Al8SbAs7 (F-43m), Bi on Al's site, an ordered alloy, on the 16e site with 4 As neighbours at a mean 2.48 Å / DD-RSH-CAM / r_min(Bi–As), charge state q = +2: 2.69 Å / Bi displacement from the ideal lattice site, charge state +2: 0.06 Å / r_min(Bi–As), charge state q = +1: 2.75 Å / Bi displacement from the ideal lattice site, charge state +1: 0.01 Å / r_min(Bi–As), charge state q = 0: 2.78 Å / Bi displacement from the ideal lattice site, charge state 0: 0.14 Å
c-boron arsenide, substitutional Bi on the B site (Bi_B) / HSE06 hybrid DFT / r_min(Bi–As), charge state q = +2: 2.48 Å / Bi displacement from the ideal lattice site, charge state +2: 0.09 Å / r_min(Bi–As), charge state q = +1: 2.51 Å / Bi displacement from the ideal lattice site, charge state +1: 0.19 Å / r_min(Bi–As), charge state q = 0: 2.53 Å / Bi displacement from the ideal lattice site, charge state 0: 0.44 Å